Computed values

formula	symmetry	theory	energy of formation [eV/atom]
V2SiO4	Pnma	r2SCAN	-2.6
Na2TcPb	Pbcm	r2SCAN	-0.1
B3P3N8	Cc	HSE06	-0.7
(NO2)Zr2(PO4)F6	I41md	HSEsol	-2.7
LaHfSbO6	P21/c	r²SCAN+rVV10	-3.1
Cu3As2	P-421m	r²SCAN+rVV10	0.0
WCu3As4	P63/mmc	r²SCAN+rVV10	0.2
Y2BiNiO6	P21/c	r²SCAN+U+rVV10	-2.6